Computed values

Formula & Symmetry & Method & Result \\
\hline
Na$_7$Ca$_4$Bi$_5$ & I$\bar{4}$ & HSE06 & calculated electronic band gap 1.26 eV \\
RbV$_2$OTe$_2$ & P4/mmm & r2SCAN+rVV10 & density ρ 5.47 g/cm3; energy above the lowest-energy combination of other phases -56 meV/atom; cohesive energy of the solid 4.50 eV/atom; N(E$_F$) 0.36 per eV per atom \\
Zr$_3$N$_4$ & Pnma & r²SCAN & magnetization M 0.00 μB/atom \\
Ti$_3$NbC$_4$ & I4/mmm & r²SCAN & magnetization M 0.00 μB/atom \\